{"compound": "monoclinic ZrO2", "system": "(Ca_Zr–Si_Zr) defect complex", "method": "HSE06", "remark": "the host may rearrange around Ca_Zr–Si_Zr(0); the host may rearrange around Ca_Zr(0)", "E_b for Fermi level at the host's own trapped hole's level (energy released on pairing) [eV]": 0.61, "E_b for neutral pair from neutral constituents (energy released on pairing) [eV]": 1.19}
{"compound": "monoclinic HfO2", "system": "(F_O–In_Hf) defect complex", "method": "r2SCAN", "E_b for F_O^• + In_Hf′ -> (F_O–In_Hf)^× (energy released on pairing) [eV]": 0.52, "E_b for F_O′ + In_Hf′ -> (F_O–In_Hf)′′ (energy released on pairing) [eV]": 1.06}
{"compound": "2H-AlN", "system": "(Hf_Al–Ti_Al) defect complex", "method": "HSE06", "E_b for E_F at the VBM (energy released on pairing) [eV]": -0.51, "E_b for E_F at midgap (energy released on pairing) [eV]": -0.51, "E_b for E_F at the CBM (energy released on pairing) [eV]": 0.76, "E_b for neutral pair from neutral constituents (energy released on pairing) [eV]": 1.00}
{"compound": "corundum (Al2O3)", "system": "(Mg_Al–V_O) defect complex", "method": "HSE06", "E_b for E_F at the VBM (energy released on pairing) [eV]": 0.27, "E_b for E_F at midgap (energy released on pairing) [eV]": 0.79, "E_b for E_F at the CBM (energy released on pairing) [eV]": -0.25, "E_b for neutral pair from neutral constituents (energy released on pairing) [eV]": 4.15}
{"compound": "diamond-cubic Ge", "system": "(S_Ge–V_Ge) defect complex", "method": "r2SCAN", "E_b for S_Ge^• + V_Ge′ -> (S_Ge–V_Ge)^× (energy released on pairing) [eV]": 2.03, "E_b for S_Ge^• + V_Ge′′ -> (S_Ge–V_Ge)′ (energy released on pairing) [eV]": 2.14, "E_b for S_Ge^× + V_Ge′′ -> (S_Ge–V_Ge)′′ (energy released on pairing) [eV]": 2.07}
{"compound": "wurtzite GaN", "system": "(Be_Ga–Cd_Ga) defect complex", "method": "HSE06", "remark": "the host may rearrange around Be_Ga–Cd_Ga(+1)", "E_b for E_F at the VBM (energy released on pairing) [eV]": 0.89}
{"compound": "alpha-quartz SiO2", "space_group": "No. 154", "system": "(Hf_Si–Zr_Si) defect complex", "method": "r2SCAN", "E_b for Hf_Si^× + Zr_Si^× -> (Hf_Si–Zr_Si)^× (energy released on pairing) [eV]": -0.23, "E_b for Hf_Si^× + Zr_Si′ -> (Hf_Si–Zr_Si)′ (energy released on pairing) [eV]": 0.25}
{"compound": "bixbyite In2O3", "space_group": "No. 206", "system": "(Sn_In–Sn_In) defect complex", "method": "PBE0", "E_b for Sn_In^• + Sn_In^• -> (Sn_In–Sn_In)^•• (energy released on pairing) [eV]": -0.42}
{"compound": "3C-SiC", "system": "(N_C–H_i) defect complex", "method": "HSE06", "E_b for E_F at the VBM (energy released on pairing) [eV]": -0.43, "E_b for E_F at midgap (energy released on pairing) [eV]": -0.43, "E_b for E_F at the CBM (energy released on pairing) [eV]": 0.66, "E_b for neutral pair from neutral constituents (energy released on pairing) [eV]": 1.63}
{"compound": "β-Si3N4", "space_group": "P63/m", "system": "C on N's site next to interstitial O", "method": "PBE0", "remark": "the host may rearrange around C_N–O_i(-3); the host may rearrange around O_i(-2)", "E_b for C_N′ + O_i′′ -> (C_N–O_i)′′′ (energy released on pairing) [eV]": -0.78}
{"compound": "ZnGaInO4", "space_group": "No. 10", "system": "(N_O–Sn_In) defect complex, ordered arrangement of the alloy atoms", "method": "PBE0", "remark": "N_O–Sn_In(+5) may not be converged; N_O(+4) may not be converged", "E_b for N_O^•••• + Sn_In^• -> (N_O–Sn_In)^••••• (energy released on pairing) [eV]": -1.28}
{"compound": "h-BN", "space_group": "No. 194", "system": "(B_N–N_B) defect complex", "method": "HSE06", "remark": "the host may rearrange around N_B(-1)", "E_b for E_F at the CBM (energy released on pairing) [eV]": 8.42}
{"compound": "tungstenite (WS2)", "space_group": "No. 194", "system": "(Cl_S–V_W) defect complex", "method": "HSE06", "E_b for Cl_S^• + V_W′ -> (Cl_S–V_W)^× (energy released on pairing) [eV]": 1.87, "E_b for Cl_S^• + V_W′′ -> (Cl_S–V_W)′ (energy released on pairing) [eV]": 2.36, "E_b for Cl_S^× + V_W′′ -> (Cl_S–V_W)′′ (energy released on pairing) [eV]": 2.58}
{"compound": "ZrHfO4", "space_group": "No. 7", "system": "(Y_Zr–Y_Zr) defect complex, ordered arrangement of the alloy atoms", "method": "HSE06", "E_b for Y_Zr^× + Y_Zr^× -> (Y_Zr–Y_Zr)^× (energy released on pairing) [eV]": 0.74, "E_b for Y_Zr′ + Y_Zr′ -> (Y_Zr–Y_Zr)′′ (energy released on pairing) [eV]": -0.17}
{"compound": "B4 ZnO", "system": "(S_O–H_i) defect complex", "method": "PBE0", "E_b for S_O^× + H_i^• -> (S_O–H_i)^• (energy released on pairing) [eV]": 0.10}
{"compound": "β-Ga2O3", "space_group": "No. 12", "system": "(Sn_Ga–O_i) defect complex", "method": "HSE06", "remark": "Sn_Ga–O_i(+1) is lower with its parts further apart", "E_b for E_F at midgap (energy released on pairing) [eV]": -0.08}
{"compound": "argutite (GeO2)", "system": "(Ga_Ge–V_O) defect complex", "method": "r2SCAN", "E_b for Ga_Ge′ + V_O^•• -> (Ga_Ge–V_O)^• (energy released on pairing) [eV]": 1.07, "E_b for Ga_Ge′ + V_O^× -> (Ga_Ge–V_O)′ (energy released on pairing) [eV]": 0.34}
{"compound": "zinc-blende GaAs", "space_group": "No. 216", "system": "(B_Ga–Mg_Ga) defect complex", "method": "HSE06", "E_b for B_Ga^× + Mg_Ga′ -> (B_Ga–Mg_Ga)′ (energy released on pairing) [eV]": 0.06}
{"compound": "CaF2", "space_group": "Fm-3m", "system": "O on F's site next to a vacancy of Ca", "method": "r2SCAN", "remark": "the host may rearrange around O_F–v_Ca(-1); O_F–v_Ca can rearrange into a lower defect; the host may rearrange around O_F(+1)", "E_b for O_F^• + V_Ca′′ -> (O_F–V_Ca)′ (energy released on pairing) [eV]": 1.79}
{"compound": "rutile SnO2", "space_group": "P42/mnm", "system": "F on O's site next to Ga on Sn's site", "method": "r2SCAN", "E_b for F_O^• + Ga_Sn′ -> (F_O–Ga_Sn)^× (energy released on pairing) [eV]": 0.79}
{"compound": "rhombohedral AlLaO3", "space_group": "No. 167", "system": "(Sr_La–V_La) defect complex", "method": "PBE0", "E_b for Sr_La′ + V_La′′ -> (Sr_La–V_La)′′′ (energy released on pairing) [eV]": -0.20, "E_b for Sr_La′ + V_La′′′ -> (Sr_La–V_La)′′′′ (energy released on pairing) [eV]": -0.37}